Computed values

hydroxylated α-Al2O3(1-102), with 4.1 terminal OH and 4.1 bridging OH per nm², after adsorbing 6.6 HF per nm², removal of one surface atom as AlF3(g), 1.22 nm² cell / r2SCAN+rVV10 (remark: not checked against measurements; a rebuilt layer, which a real surface needn't reach; an upper bound; the starting surface has a lower form) / lowest removal energy found among the sites, with any ligands supplied by the surface 5.35 eV